First-principles data

Ru(0001) slab with an ordered (2×2) overlayer of O adatoms in threefold hcp positions (¼ monolayer), surface Ru atom (bonded to H, O and 9 Ru; 1.1 Å below the adsorbate-free surface's top heavy atom; one of 2 alike) beside reacted B2H6 (split into B2H5 (on Ru) and H (on Ru)), surface concentration Γ = 0.99 nm⁻² by r2SCAN ΔSCF on r2SCAN+rVV10 geometries (remark: its lab check passed, but had no case like this; other products may be lower) -> core-level Ru 3d5/2 binding energy (from the Fermi level, calibrated to one measured line) 280.09 eV, core-level Ru 3d5/2 binding-energy shift (relative to the substrate's own line) 0.09 eV, initial-state part of the Ru 3d5/2 shift (relative to the substrate's own line) 0.15 eV, final-state (screening) part of the Ru 3d5/2 shift (relative to the substrate's own line) -0.06 eV
pristine RuAl(110), surface Ru atom (bonded to 6 Al and 4 Ru, and to O and Mo of the adsorbate; 0.1 Å below the adsorbate-free surface's top heavy atom) beside reacted MoO2Cl2 (split into Cl2MoO (on Al and Ru) and O (on Al and Ru)), surface concentration Γ = 1.00 nm⁻² by RPBE ΔSCF on r2SCAN+rVV10 geometries (remark: its lab check passed, but had no case like this; its calibration, in a metal, may not carry over; other products may be lower) -> core-level Ru 3d5/2 binding energy (from the Fermi level, calibrated to one measured line) 279.51 eV